First-principles data

Within r2SCAN+rVV10, gadolinium-155 Mössbauer spectra of gadolinium iridium chloride (Gd6IrCl11) [C2/m, #12] is found to have a site-averaged isomer shift δIS (rel. to SmPd3 source) of 0.61 mm/s.

The 155Gd Mössbauer spectrum of Gd6CoCl10 [P-1] was studied in r2SCAN+rVV10, where its site-averaged isomer shift δIS (rel. to SmPd3 source) equals 0.52 mm/s.

Within r2SCAN+rVV10, the 155Gd Mössbauer spectrum of Gd4OsBr4 [C2/c] is found to have a site-averaged isomer shift δIS (rel. to SmPd3 source) of 0.26 mm/s.